DFT results

* InGaZnO4 (amorphous, quench rate = 3 K/ps), O atom (bonded to 1 In, 1 Ga and 1 Zn; 3.00 Å from the defect) at an O vacancy (charge +2; the missing O was bonded to 2 In and 1 Ga; nearest metals In at 2.5 Å, In at 2.6 Å, Ga at 2.6 Å, Ga at 3.2 Å and Zn at 3.2 Å): r2SCAN (remark: not checked against measurements; a learned potential made the glass; without the cell's charged background, about 0.2 eV higher per unit of positive charge; with the core hole its sign may differ) O 1s binding energy shift in the initial-state approximation, relative to the O mean in the pristine film 0.08 eV, change in the atom's initial-state O 1s binding energy on introducing the defect 0.39 eV
* amorphous In-Ga-Zn oxide (In:Ga:Zn = 1:2:1), O atom (bonded to 2 In and 1 Ga; 3.76 Å from the defect) at an O vacancy (charge +2; the missing O was bonded to 1 In and 2 Ga; nearest metals In at 1.8 Å, Ga at 2.1 Å, Ga at 2.9 Å, Zn at 3.2 Å and Ga at 3.3 Å): r2SCAN (remark: not checked against measurements; a learned potential made the glass; without the cell's charged background, about 0.2 eV higher per unit of positive charge; with the core hole its sign may differ) O 1s binding energy shift in the initial-state approximation, relative to the O mean in the pristine film -0.11 eV, change in the atom's initial-state O 1s binding energy on introducing the defect -0.05 eV
* amorphous In-Ga-Zn oxide (In:Ga:Zn = 5:1:3), O atom (bonded to 2 In and 2 Zn; 3.01 Å from the defect) at interstitial H (charge +1; as a hydroxyl; nearest metals Zn at 2.2 Å, Ga at 2.4 Å, In at 2.5 Å, In at 2.8 Å and In at 2.9 Å): r2SCAN (remark: not checked against measurements; a learned potential made the glass; without the cell's charged background, about 0.2 eV higher per unit of positive charge; with the core hole its sign may differ) O 1s binding energy shift in the initial-state approximation, relative to the O mean in the pristine film 0.43 eV, change in the atom's initial-state O 1s binding energy on introducing the defect 0.03 eV
* amorphous oxide of In and Ga in the atomic ratio 1:1, O atom (bonded to 1 In and 2 Ga; 1.70 Å from the defect) at interstitial H (charge -1; as a hydroxyl; nearest metals Ga at 2.5 Å, Ga at 2.5 Å, Ga at 2.5 Å, In at 2.5 Å and Ga at 3.1 Å): r2SCAN (remark: not checked against measurements; a learned potential made the glass; metals trap two of the electrons, and in HSE06 such forms are almost never as stable as charge +1; includes a lasting rearrangement of the glass; without the cell's charged background, about 0.2 eV higher per unit of positive charge; with the core hole its sign may differ) O 1s binding energy shift in the initial-state approximation, relative to the O mean in the pristine film -0.10 eV, change in the atom's initial-state O 1s binding energy on introducing the defect 0.36 eV
* amorphous oxide of In and Ga in the atomic ratio 3:1, O atom (bonded to 4 In; 3.98 Å from the defect) (the lower in shift of 2 such) at an O vacancy holding two H (charge +2; as one H on metal and a hydroxyl; the missing O was bonded to 1 In and 2 Ga; nearest metals Ga at 1.7 Å, Ga at 2.2 Å, In at 2.4 Å, In at 3.2 Å and Ga at 3.4 Å): r2SCAN (remark: not checked against measurements; a learned potential made the glass; includes a lasting rearrangement of the glass; without the cell's charged background, about 0.2 eV higher per unit of positive charge; with the core hole its sign may differ) O 1s binding energy shift in the initial-state approximation, relative to the O mean in the pristine film 0.01 eV, change in the atom's initial-state O 1s binding energy on introducing the defect 0.12 eV
* amorphous mixed oxide of indium, gallium and zinc in the atomic proportions 2:2:1, O atom (bonded to 2 In and 1 Ga; 3.05 Å from the defect) at interstitial H (charge -1; as a hydroxyl; nearest metals Ga at 2.3 Å, In at 2.4 Å, In at 2.4 Å, Zn at 2.5 Å and Ga at 2.5 Å): r2SCAN (remark: not checked against measurements; a learned potential made the glass; it may ionize in a larger cell; metals trap two of the electrons, and in HSE06 such forms are almost never as stable as charge +1; without the cell's charged background, about 0.2 eV higher per unit of positive charge; with the core hole its sign may differ) O 1s binding energy shift in the initial-state approximation, relative to the O mean in the pristine film -0.67 eV, change in the atom's initial-state O 1s binding energy on introducing the defect 0.12 eV
* amorphous oxide of Ga and Zn in the atomic ratio 1:2, O atom (bonded to 1 Ga and 2 Zn; 3.03 Å from the defect) at interstitial H (charge -1; as H on metal; nearest metals Zn at 1.6 Å, Zn at 1.8 Å, Zn at 2.8 Å, Zn at 3.2 Å and Ga at 3.3 Å): r2SCAN (remark: not checked against measurements; a learned potential made the glass; usually not the lowest form at this charge; includes a lasting rearrangement of the glass; without the cell's charged background, about 0.2 eV higher per unit of positive charge; with the core hole its sign may differ) O 1s binding energy shift in the initial-state approximation, relative to the O mean in the pristine film 0.00 eV, change in the atom's initial-state O 1s binding energy on introducing the defect 0.00 eV
* amorphous In-Zn oxide (In:Zn = 1:1), O atom (bonded to 2 In and 2 Zn; 2.88 Å from the defect) at an O vacancy holding two H (charge +2; as one H on metal and a hydroxyl; the missing O was bonded to 2 In and 1 Zn; nearest metals Zn at 1.9 Å, In at 2.0 Å, In at 2.3 Å, In at 3.2 Å and In at 3.4 Å): r2SCAN (remark: not checked against measurements; a learned potential made the glass; without the cell's charged background, about 0.2 eV higher per unit of positive charge; with the core hole its sign may differ) O 1s binding energy shift in the initial-state approximation, relative to the O mean in the pristine film 0.12 eV, change in the atom's initial-state O 1s binding energy on introducing the defect 0.19 eV